compound  system  functional  remark  result
bromine-passivated Si(100)-2×1 surface with one bromine atom on each dimer atom  etch step (*Si)2(*SiBr)SiBr + HCl(g) → (*Si)2SiBrCl + *SiHBr (HCl breaking the Si-Si dimer bond), simulation box with 1.18 nm² in-plane area  rev-vdW-DF2//r2SCAN+rVV10  not checked against measurements  adsorption energy of the pre-reaction complex (negative if exothermic) -0.18 eV; E_rxn (product minus isolated reactants) 0.40 eV
a-SiO2 with a surface Si-CH3 concentration of 4.1 × 10¹⁴ cm⁻²  etch step (*O)3Si(CH3) + H2O(g) → (*O)2Si(CH3)(OH) + *OH (H2O breaking the Si-O back bond), reaction site: Si, initial bonds to O: 1.62, 1.64 and 1.67 Å, to C: 1.85 Å, bond broken: 1.62 Å, cell area: 1.45 nm²  r2SCAN+rVV10  not checked against measurements; one patch of a glass that a learned potential made; one site of one small amorphous model  adsorption energy of the pre-reaction complex (negative if exothermic) -0.37 eV; energy of reaction from isolated reactants to product at the most favorable site sampled -1.65 eV